First-principles data

rev-vdW-DF2 predicts that iPrOH adsorbed on bare θ-TaN(0001), ending in Ta (coverage 1.12 per nm², intact) (remark: the surface is metastable, as it has a lower form; at best metastable, as a reacted form is lower in r2SCAN+rVV10) has a shortest bond from adsorbate O to surface Ta of 2.18 Å.